Computed values

| Formula | Space group | System | Method | Remark | Surface energy [J/m2] |
|---|---|---|---|---|---|
| (010) InGaS2 surface | P2_1/m, No. 11 | film 5.5 angstroms in thickness | DFT-r2SCAN | - | 0.30 |
| Nb4Au | C2/m | (100) surface, 13.4 Å film | PET-MAD-S 1.6 (machine-learned potential) | - | 3.30 |
| InPO4 | I-4 | (100) surface, 7.8 Å film | BEEF-vdW | doubtful: it includes the strain energy of another functional's geometry | 0.50 |
| Ti2Mo | I4/mmm | (001) surface, 14.1 Å film | PET-OMAD-S (machine-learned potential) | - | 1.41 |
| (110) Sr4RhAg2 surface | C2/m, No. 12 | film 4.4 angstroms in thickness | DFT-r2SCAN | - | 0.60 |
| YGe | I41/amd | (001) surface, 21.3 Å film | DFT-PBEsol | - | 1.03 |
| (111) L12 AgCu3 surface | Pm-3m, No. 221 | film 4.3 angstroms in thickness | WC | doubtful: it includes the strain energy of another functional's geometry | 1.36 |
| (101) CoCu8 surface | I4/mmm, No. 139 | film 9.7 angstroms in thickness | DFT-HSE06 | doubtful: it includes the strain energy of another functional's geometry | 1.55 |
| (101) ZrTa5Nb4 surface | P4/mmm, No. 123 | film 9.7 angstroms in thickness | vdW-DF3-opt1 | doubtful: it includes the strain energy of another functional's geometry | 2.54 |
| (10-10) Pb3Sn3S2Se4 surface | P-3m1, No. 164 | film 10.9 angstroms in thickness | DFT-PBEsol | - | 0.42 |
| Tl2SeI4 | I4/mmm | (101) surface, 11.7 Å film | DFT-PBEsol | - | 0.07 |
| (10-10) Mo2CrRuN4 surface | P-3m1, No. 164 | film 7.3 angstroms in thickness | DFT-r2SCAN | doubtful: the reference from which the result counts may be unsound | 1.44 |
| (111) Ti6CSb2 surface | Fm-3m, No. 225 | film 14.3 angstroms in thickness | DFT (LDA) | doubtful: it includes the strain energy of another functional's geometry | 1.69 |
| In2ZrCl6 | C2/m | (001) surface, 11.5 Å film | DFT-PBEsol | - | 0.02 |
| (010) BaZnGa surface | Pnma, No. 62 | film 9.7 angstroms in thickness | r²SCAN+D4+SOC | doubtful: it includes the strain energy of another functional's geometry | 0.57 |
| (100) Pt4In surface | I4/m, No. 87 | film 9.4 angstroms in thickness | DFT-HSE06 | doubtful: it includes the strain energy of another functional's geometry | 1.66 |
| MgYAl4 | P-3m1 | (10-10) surface, 14.3 Å film | DFT (LDA) | doubtful: it includes the strain energy of another functional's geometry | 1.25 |
| (100) AlBiO4 surface | Cmmm, No. 65 | film 6.5 angstroms in thickness | vdW-DF3-opt2 | doubtful: it includes the strain energy of another functional's geometry | 1.38 |
| YAgS2 | P3m1 | (11-20) surface, 8.0 Å film | DFT-PBEsol | - | 0.64 |
| (010) Sc2AlNbO7 surface | Cm, No. 8 | film 4.4 angstroms in thickness | DFT-HSE06 | - | 1.38 |
| (111) NbMo surface | Fd-3m, No. 227 | film 11.1 angstroms in thickness | PET-OMat-S (machine-learned potential) | - | 2.76 |
| (010) B4NP2As surface | Cm, No. 8 | film 4.6 angstroms in thickness | DFT (LDA) | doubtful: it includes the strain energy of another functional's geometry | 1.36 |
| (010) K2PbSeTe surface | P2_1/m, No. 11 | film 13.5 angstroms in thickness | DFT-PBEsol | - | 0.23 |
| (100) Ti2Pd2Ag surface | P4/mbm, No. 127 | film 14.8 angstroms in thickness | HISS | doubtful: it includes the strain energy of another functional's geometry | 1.97 |
| (001) Zr2BN surface | Cmcm, No. 63 | film 9.5 angstroms in thickness | DFT-HSE06 | doubtful: it includes the strain energy of another functional's geometry | 2.66 |
| (010) Ca2Zn3In surface | Cm, No. 8 | film 9.1 angstroms in thickness | r²SCAN+D3(BJ)-ATM | - | 1.11 |
| (10-10) Mg2RuGa surface | P6_3/mmc, No. 194 | film 14.9 angstroms in thickness | r²SCAN+SOC | doubtful: it includes the strain energy of another functional's geometry | 1.60 |
| GaVO4 | Cmcm | (110) surface, 4.6 Å film | SOGGA | doubtful: it includes the strain energy of another functional's geometry | 0.64 |
| (001) iron trialuminide surface | P4_2/mnm, No. 136 | film 9.4 angstroms in thickness | DFT-PBEsol | - | 2.33 |
| (001) Pd4Te surface | P-42_1c, No. 114 | film 11.5 angstroms in thickness | rVV10 | doubtful: it includes the strain energy of another functional's geometry | 1.15 |
| (11-20) delafossite ScAgO2 surface | R-3m, No. 166 | film 6.4 angstroms in thickness | MACE-MPA-0 (machine-learned potential) | - | 0.88 |
| (101) RhPt5Pd4 surface | P4/mmm, No. 123 | film 10.9 angstroms in thickness | PET-MAD-S 1.6 (machine-learned potential) | - | 1.98 |